Computed values

Compound; Symmetry; Case; Theory; Remark; Result; experiment
Al2GaP2As; P3m1; Hg replacing Al (next to 3 As and 1 P), 1/8 substitution; GGA-PBEsol; doubtful: the moment doesn't fit the electron count, so bands are partly filled on this k-mesh; "net spin magnetic moment per cell 0.549 μ_B; maximum site-projected spin moment 0.074 μ_B"; -
HgMg3S2Se2; P3m1; (11-20) surface, 4.1 Å film; HSE06@PBE; -; electron affinity 3.19 eV; -
Al2Ga3InP6; Pmm2; Zn replacing Al, 1/4 substitution; r2SCAN+D3(BJ); doubtful: it includes the strain energy of another functional's geometry; energy of substitution 1.55 eV; -
Ba2BiSb2; C2/m; -; GGA-PBEsol; -; "a-axis length 8.893 angstrom; b lattice parameter 9.987 angstrom; lattice constant c 4.778 angstrom"; -
WNbS4; Pm; two-dimensional structure, 1-layer slab; LDA+SOC; -; electron work function 6.14 eV; -
(11-20) AgLiCl2 surface; R3m; film 8.0 angstroms in thickness; vdW-DF-cx; -; surface formation energy 0.27 J m-2; -
Pd2Ba2LiNaH6; P-3m1; -; GGA-PBE; -; heat of formation -0.43 eV/atom; -
BiSb3Se2Te4; -; neutral Sb-on-Se antisite (next to 1 Bi and 5 Sb) in a sheet, 20-atom cell; LAK; -; electron work function 4.95 eV; -
(100) orthorhombic RuB2 surface; -; film 7.1 angstroms in thickness; GGA-PBEsol; -; surface formation energy 2.94 J m-2; -
3R-WS2; R3m; -; HSE06@PBE; -; calculated E_gap 1.38 eV; optical gap 2.07 eV (3R)
SnHfGe2Si4O16; C2; -; LDA; -; hole effective mass mh* harmonically averaged over directions 3.323 m_e; -
(010) Mo2Ti surface; Fmmm; film 4.6 angstroms in thickness; GGA-PBE; -; surface formation energy 2.44 J m-2; -